DFT results

Bi<sub>3</sub>SbTe<sub>6</sub> (space group Pm) / MACE-MPA-0+D3(BJ) (machine-learned potential) / volume: 33 Å³ per atom